Calculations on monoclinic Cu2NiTi (space group P2_1/m) with PBEsol yield a cell volume per atom of 12.2 A^3/atom.
With DD-r²SCANH, we obtain for monoclinic Cu2MgSSe3Si (space group Cm) ((001) in-plane biaxial strain of -1.6%) a calculated direct band gap of 2.512 eV.
Calculations on tetragonal CuNi6Rh (space group P4/mmm) with PET-OMat-S (machine-learned potential) yield a cell volume per atom of 11.4 A^3/atom.
Calculations on Cd6SSe3Te2 (space group P3m1) with PET-OMAD-S (machine-learned potential) (remark: without LO-TO splitting) yield an ω_max(Γ) of 201 cm^-1.
Calculations on face-centered cubic Rn (initial symmetry R-3m) with r²SCAN+D3(BJ) yield an energy relative to fcc of 0.00 meV atom⁻¹ and a Poisson's ratio ν_H in the Hill approximation of 0.250.
Calculations on ZrPdGe (space group Pnma) with r2SCAN yield a heat of formation of -0.96 eV atom⁻¹.
With SevenNet-0 (machine-learned potential), we obtain for cubic NbSTe (space group F-43m) (cell parameters taken from PtSTe) a longitudinal sound velocity v_l (polycrystalline) of 2.989 km s⁻¹, a shear sound speed (polycrystalline) of 1.223 km s⁻¹ and an elastic Debye temperature θ_D of 142.0 K.
With r²SCAN+D3(BJ), we obtain for monoclinic ReS4Se2W2 (space group Cm) (pressure: 1 GPa) a cell volume per atom of 18.3 A^3/atom.
With LDA, we obtain for Rb3ClBr2 (space group P-3m1) a calculated direct band gap of 4.256 eV.
With HISS, we obtain for cubic Cr7Ge (space group Pm-3) a calculated electronic band gap of 0.00 eV.
Calculations on tetragonal Fe2O9Pb3Ru (space group P4/mmm) with r2SCAN yield a magnetic moment per atom of 0.73 μ_B/atom.
With HSE12, we obtain for LiAgC2 (space group P-6m2) (+3% biaxial strain in the (0001) plane) a calculated electronic band gap of 2.99 eV.
Calculations on monoclinic Ba2O6SrW (space group C2/m) ((010) in-plane biaxial strain of +1.5%) with HSE06 yield a longest O–neighbour distance in the first coordination sphere of 1.937 Å and a strain perpendicular to the (010) plane of -1.259 %.
With TASK, we obtain for rhombohedral Fe6InSi (space group R-3m) (magnetic ordering: ferromagnetic) a magnetic moment per atom of 1.90 μ_B/atom.
With vdW-DF-cx, we obtain for SnMoSe4 (space group Cm) a calculated electronic band gap of 0.00 eV.
With HSE06, we obtain for rhombohedral AgO3Y (space group R-3c) (cell parameters taken from YCuO3) a calculated electronic band gap of 0.00 eV.
Calculations on tetragonal AgBiSe4Si (space group I-4) (cell parameters taken from AgInSiSe4) with PET-OMAD-S (machine-learned potential) yield an elastic stiffness coefficient c11 of 61.53 GPa, an elastic stiffness coefficient c12 of 50.97 GPa, an elastic stiffness coefficient c13 of 35.03 GPa, an elastic stiffness coefficient c33 of 37.11 GPa and an elastic stiffness coefficient c44 of -8.19 GPa.
With PET-OMat-S (machine-learned potential), we obtain for tetragonal CoTa4W5 (space group P4/mmm) (remark: without LO-TO splitting) an ω_max(Γ) of 216 cm^-1.
With PBEsol, we obtain for monoclinic Ni2PtSi4Ti (space group Pm) (-1% uniaxial deformation along [001]) a density of electronic states g(E) within roughly 0.2 eV on either side of the Fermi level of 0.572 states/eV per atom.
Calculations on tetragonal InLuSn2 (space group P4/nmm) (sheared by +3% between the [110] and [001] axes) with r2SCAN yield an average nearest-neighbour interatomic distance of 3.105 Å, a shortest bond length from Sn to its first coordination sphere of 3.103 Å and a longest Sn–neighbour distance in the first coordination sphere of 3.495 Å.
Calculations on Fe3B (space group I-42m) (-1.5% biaxial strain in the (001) plane) with PBEsol yield a cell length a of 8.303 Å, a lattice constant c of 4.187 Å, a mass per unit volume of 8.208 g/cm³, an average nearest-neighbour interatomic distance of 2.088 Å, a shortest bond length from B to its first coordination sphere of 2.072 Å and a longest B–neighbour distance in the first coordination sphere of 2.162 Å. As measured, unstrained Fe3B (tetragonal, I-4) has a density of 7.3 g/cm³ (theoretical density).
With PET-OMAD-S (machine-learned potential), we obtain for rhombohedral Hg2S4Se3Zn5 (space group R3m) a lowest ω_opt(Γ) (< 0 if imaginary) of 20.96 cm^-1.
With r2SCAN, we obtain for trigonal ordered In0.25Ga0.75P0.25Sb0.75 (space group P3m1) a heat of formation of -0.19 eV atom⁻¹.
With PET-MAD-S 1.6+D3(BJ) (machine-learned potential), we obtain for C6H5ClN2 (space group P-1) a heat of formation of -0.07 eV atom⁻¹.